Calculated properties

DFT (r2SCAN) gives the C54 TiSi$_2$ (011) twin boundary with Mn substituting for Si (solute loading 3.53 atoms nm⁻², a the shortest axis, c the longest) (remark: the functionals differ on the solute's moment) a magnetic moment of the Mn solute of 2.94 μB.
DFT-PBEsol gives Mn at the Σ3 (111)[1-10] symmetric tilt grain boundary (coherent twin) in fcc Rh (substituting for Rh, 3.2 solute atoms per nm²) a magnetic moment of the Mn solute of 2.95 μB.
DFT (LDA) predicts that Mn solute at the (11-21)[1-100] STGB in hcp Ru (taking the place of ruthenium atoms, 2.39 solute atoms per square nanometre) has a magnetic moment of the Mn solute of 1.94 μB.
DFT-PBEsol predicts that Mn at the Σ9 (114)[1-10] symmetric tilt grain boundary in bcc Mo (taking the place of molybdenum atoms, 2.37 solute atoms per square nanometre) (remark: the functionals differ on the solute's moment) has a magnetic moment of the Mn solute of 0.00 μB.
DFT-PBEsol predicts that Mn solute at the Cu Σ5(310)[001] STGB (fcc) (taking the place of copper atoms, 1.24 solute atoms per square nanometre) has a magnetic moment of the Mn solute of 3.86 μB.